With r²SCAN, we obtain for triclinic La$_{36}$NbW$_{5}$O$_{72}$ (lanthanum niobium tungsten oxide) [P$\bar{1}$, #2] a density of 6.51 g/cm³, an energy above competing phases of 9 meV/atom, a cohesive energy of 6.94 eV/atom and a states at Fermi level of 0.22 per eV per atom.

With r²SCAN, we obtain for CaY2Te4 [P2/m] a volume of 34.9 Å³/atom.

Calculations on the (116) facet of tetragonal Zr-In-Al compound ZrInAl [I4$_{1}$/amd, #141] with r²SCAN yield an adsorption energy of whole NH3 in r2SCAN of -1.14 eV.

Calculations on rhombohedral TlSmTe$_{2}$ (thallium samarium telluride) [R$\bar{3}$m, #166] with r2SCAN+rVV10 yield a density of 7.22 g/cm³ and an energy above competing phases of -41 meV/atom. Experiment gives TlSmTe2 (R-3m) a density of 7.08 g/cm³ (α-NaFeO2 type, X-ray density).

With r²SCAN, we obtain for an isolated Ti impurity in rhombohedral HfZr$_{3}$N$_{4}$ (hafnium zirconium nitride) [R$\bar{3}$m, #166] a heat of solution of Ti of -2.59 eV, a heat of solution of Ti at saturation of 0.10 eV and a change of volume by one atom of Ti of -3.4 Å³.

With r²SCAN, we obtain for tetragonal Sr$_{2}$Rh$_{4}$SnSb$_{3}$ (strontium rhodium tin antimonide) [P$\bar{4}$m2, #115] (remark: the magnetic order is undecided) a magnetic moment of 0.06 μB/atom.

Calculations on Sr8Hf7WN16 [C2/m] with r2SCANh yield a formation energy of -1.47 eV/atom.

Calculations on the (010) surface of NaBi5Ta4O18 [Cm] with band alignment in G0W0 (on r2SCAN's bands) (remark: from the mean of two faces 2.2 eV apart) yield an ionisation energy by G0W0 of 6.93 eV, an electron affinity by G0W0 of 2.41 eV, a barrier for holes from CdTe by G0W0 at the most stable face of 0.64 eV, a limiting barrier from CdTe by G0W0 of 0.64 eV and a barrier for electrons from CdTe by G0W0 at the most stable face of 2.08 eV.